Ba4MoNb2O12W [I41/amd, No. 141] by r2SCAN → magnetic moment per atom 0.0 μ_B/atom
Li2Ni3O8Te [C2/m, No. 12] by r²SCAN+U → magnetic moment per atom 0.0 μ_B/atom
natisite-type Li2O5SiV by r2SCAN → magnetic moment per atom 0.0 μ_B/atom
MnPtRhZn [F-43m, No. 216] by r2SCAN → magnetic moment per atom 0.0 μ_B/atom
CrF6InTl2 [Fm-3m, No. 225] by r2SCAN → μ_0M (r2SCAN) 0.00 T
PRuS [P21/c, No. 14] by PBE → density 5.98 g/cm³, energy relative to competing phases 4 meV atom⁻¹, crystal binding energy relative to isolated atoms 5.03 eV/atom [experimental value: density 6.04 g/cm³ (arsenopyrite type, 298 K, X-ray density)]
Ga3LuZr2 [Cmcm, No. 63] by r2SCAN → volume 20 Å³ per atom
CrKTe2 [P-3m1, No. 164] by r²SCAN+rVV10 → rigidity modulus 25 GPa, E 62 GPa